Computed values

Task: estimate the PBE result for HfO2 (space group P42/nmc).
Answer: single-crystal elastic constant C11 364.9 GPa, single-crystal elastic constant C12 230.4 GPa, single-crystal elastic constant C13 56.95 GPa, single-crystal elastic constant C33 277.2 GPa and single-crystal elastic constant C44 6.64 GPa

Q: What does PBEsol give for KLiTa2O6 (space group R3) (remark: doubtful: the cell is unstable against strain in DFT)?
A: The single-crystal elastic constant C11 is 166.3 GPa, the single-crystal elastic constant C12 is 10.20 GPa, the single-crystal elastic constant C13 is 33.05 GPa, the single-crystal elastic constant C33 is 215.7 GPa and the single-crystal elastic constant C44 is -137.1 GPa.

Task: estimate the MACE-MPA-0 (machine-learned potential) result for LaLuO3 (space group P3m1).
Answer: single-crystal elastic constant C11 169.3 GPa, single-crystal elastic constant C12 150.2 GPa, single-crystal elastic constant C13 74.75 GPa, single-crystal elastic constant C33 147.1 GPa and single-crystal elastic constant C44 49.58 GPa

Task: estimate the PET-OMAD-S (machine-learned potential) result for PbCdSSe (space group R3m, No. 160).
Answer: single-crystal elastic constant C11 48.88 GPa, single-crystal elastic constant C12 34.10 GPa, single-crystal elastic constant C13 27.54 GPa, single-crystal elastic constant C33 60.25 GPa and single-crystal elastic constant C44 -17.27 GPa

Task: estimate the PET-OMAD-S (machine-learned potential) result for NaRbAu2 (space group Fm-3m).
Answer: single-crystal elastic constant C11 27.68 GPa, single-crystal elastic constant C12 18.07 GPa and single-crystal elastic constant C44 -11.36 GPa

Task: estimate the LDA result for NaAgSe (space group P4/nmm).
Answer: single-crystal elastic constant C11 75.60 GPa, single-crystal elastic constant C12 32.39 GPa, single-crystal elastic constant C13 39.89 GPa, single-crystal elastic constant C33 70.60 GPa and single-crystal elastic constant C44 -35.96 GPa

Q: What does LDA give for cuprite-type Ag₂O?
A: The single-crystal elastic constant C11 is 104.4 GPa, the single-crystal elastic constant C12 is 103.4 GPa and the single-crystal elastic constant C44 is -3.74 GPa.

Task: estimate the MACE-MPA-0 (machine-learned potential) result for CoAgAl2 (space group P4mm).
Answer: single-crystal elastic constant C11 112.5 GPa, single-crystal elastic constant C12 125.6 GPa, single-crystal elastic constant C13 90.66 GPa, single-crystal elastic constant C33 146.8 GPa and single-crystal elastic constant C44 78.35 GPa

Task: estimate the LDA result for fcc Mo (remark: doubtful: the cell is unstable against strain in DFT).
Answer: single-crystal elastic constant C11 139.7 GPa, single-crystal elastic constant C12 335.9 GPa and single-crystal elastic constant C44 4.12 GPa

Task: estimate the PBE result for WS₃ (tungsten sulfide) (space group P4/nmm, No. 129).
Answer: single-crystal elastic constant C11 85.82 GPa, single-crystal elastic constant C12 44.12 GPa, single-crystal elastic constant C13 1.37 GPa, single-crystal elastic constant C33 3.15 GPa and single-crystal elastic constant C44 -0.42 GPa

Task: estimate the PET-OMat-S (machine-learned potential) result for NiMo₂ intermetallic (space group Fm-3m, No. 225).
Answer: single-crystal elastic constant C11 213.5 GPa, single-crystal elastic constant C12 208.3 GPa and single-crystal elastic constant C44 -54.87 GPa

Task: estimate the MACE-MPA-0 (machine-learned potential) result for LaYO3 (space group P3m1).
Answer: single-crystal elastic constant C11 186.0 GPa, single-crystal elastic constant C12 132.7 GPa, single-crystal elastic constant C13 80.82 GPa, single-crystal elastic constant C33 138.8 GPa and single-crystal elastic constant C44 62.39 GPa